{"compound": "Al7InP8", "space_group": "P-3m1", "method": "r2SCAN", "cell parameter a [Å]": 7.250, "lattice parameter c [Å]": 5.842, "theoretical density [g cm⁻³]": 3.443, "average nearest-neighbor distance [Å]": 2.510}
{"compound": "CaScIrPt", "space_group": "Amm2, #38", "method": "PBEsol", "cell volume per atom [Å³ per atom]": 18.9}
{"compound": "K2NaTa3O9", "space_group": "P-3m1, #164", "method": "MACE-MPA-0 (machine-learned potential)", "formation energy from the elements [eV per atom]": -2.81}
{"compound": "Hf2Co3Ge", "space_group": "P63/mmc, #194", "method": "AM05", "remark": "doubtful: it includes the strain energy of another functional's geometry", "formation energy from the elements [eV per atom]": -0.59}